Computed values

Crystal  Space group  Theory  Result
RhF3  Pnma, no. 62  r²SCAN + spin-orbit coupling  VB spin splitting 0.00 meV; k-linear spin-splitting coefficient of the valence band 0.00 eV Å; energy separation of the spin-split conduction bands 0.00 meV; conduction-band spin-splitting constant α 0.00 eV Å
Lu2PoO2  I4/mmm  r²SCAN + spin-orbit coupling  VB spin splitting 0.00 meV; k-linear spin-splitting coefficient of the valence band 0.00 eV Å; energy separation of the spin-split conduction bands 0.00 meV; conduction-band spin-splitting constant α 0.00 eV Å
Sr2OClF  C2/m, no. 12  r²SCAN + spin-orbit coupling  VB spin splitting 0.00 meV; k-linear spin-splitting coefficient of the valence band 0.00 eV Å; energy separation of the spin-split conduction bands 0.00 meV; conduction-band spin-splitting constant α 0.00 eV Å
PbNa4Si2S6  C2, no. 5  r²SCAN + spin-orbit coupling  VB spin splitting 2 meV; energy separation of the spin-split conduction bands 570 meV